hexagonal RhTi$_{6}$Sb$_{2}$ (space group P$\bar{6}$2m, No. 189) was studied in DFT-r2SCAN, where its DOS at E$_{F}$ equals 0.73 per eV per atom.

Within r²SCAN+rVV10 shifted to the HSE06 gap, monoclinic ZrMnS$_{4}$ (space group P2/m, No. 10) is found to have a n(589 nm) at 43° from the a axis of 3.49, a n (λ = 589 nm, E at 42° to c) of 3.69 and a n$_{b}$(589 nm) of 4.36.

tetragonal Zn$_{3}$Zr$_{4}$Hf (space group P4/mmm, No. 123) was studied in DFT-r2SCAN (remark: metallic, and in good metals electrons carry most of the heat), where its PBEsol Wiedemann-Franz electronic thermal conductivity κ$_{el}$ at 300 K equals 16 W m-1 K-1, its B/G ratio equals 2.33, its speed of sound (longitudinal) equals 4.69 km s⁻¹, its sound velocity v$_{T}$ (shear mode) equals 2.45 km s⁻¹, its mean sound velocity v$_{m}$ equals 2.74 km s⁻¹, its Debye temperature θ$_{D}$ equals 303 K and its amorphous limit of the lattice thermal conductivity equals 0.73 W m-1 K-1.

orthorhombic HfInCuSe$_{4}$ (space group Imma, No. 74) was studied in DFT-r2SCAN, where its magnitude of the In quadrupole coupling constant equals 155 MHz, its max. NQR freq. (In) equals 25.8 MHz, its Hf-site V$_{zz}$ equals 4.57 ×10²¹ V/m², its η$_{Q}$(Hf) equals 0.63, its magnitude of the Hf quadrupole coupling constant equals 372 MHz and its max. NQR freq. (Hf) equals 76.3 MHz.

Within DFT-r2SCAN, hexagonal AlZnTi$_{4}$C$_{2}$ (space group P$\bar{6}$m2, No. 187) is found to have an unscreened free-electron (Drude) plasma energy of 3.94 eV, a smallest eigenvalue of the unscreened plasma frequency tensor of 1.83 eV, a ħω of the lowest plasmon of 16.38 eV, a solar-weighted absorptance of an optically thick sample of 48 %, a T$_{lum}$ (film thickness 10 nm) of 33 % and a bandwidth of hyperbolic dispersion of 0.00 eV.

triclinic AuPbAg$_{2}$Cl$_{6}$ (space group P$\bar{1}$, No. 2) was studied in r²SCAN+rVV10, where its d$_{NN}$(Au–Cl) equals 2.43 Å, its d$_{NN}$(Ag–Cl) equals 2.54 Å and its d$_{NN}$(Pb–Cl) equals 2.84 Å.

Ag3F4 (space group P63/m) was studied in DFT-r2SCAN, where its logarithmic derivative of the magnetic moment with respect to volume equals 0.10 and its incompressibility K equals 65.9 GPa.

monoclinic InNi$_{2}$Tm$_{4}$Ge$_{4}$ (space group C2/m, No. 12) was studied in DFT-r2SCAN, where its magnitude of the In quadrupole coupling constant equals 135 MHz and its max. NQR freq. (In) equals 22.1 MHz.

CsCdScSe3 (space group P21/m) was studied in r²SCAN+rVV10, where its Cs-site V$_{zz}$ equals -4.90 ×10²¹ V/m², its η$_{Q}$(Cs) equals 1, its magnitude of the Cs quadrupole coupling constant equals 0.407 MHz, its max. NQR freq. (Cs) equals 0.078 MHz, its Cd-site V$_{zz}$ equals -4.87 ×10²¹ V/m² and its η$_{Q}$(Cd) equals 0.39.

Within DFT-r2SCAN, CaFeTi2N4 (space group Cmcm) is found to have a formation energy per atom of -1.29 eV atom⁻¹.

monoclinic Pu$_{2}$N$_{2}$F (space group C2/m, No. 12) was studied in DFT-HSE06, where its calculated minimum direct band gap equals 0.46 eV.

ZnCrN2 (space group Pna21) was studied in DFT-r2SCAN, where its net spin moment equals 0.50 μB/atom.